Computed values

manganese dioxide (MnO$_2$) [#205] by r²SCAN -> incompressibility 274 GPa; vs experiment: MnO2 (pyrolusite, P42/mnm): bulk modulus = 260 GPa (isothermal)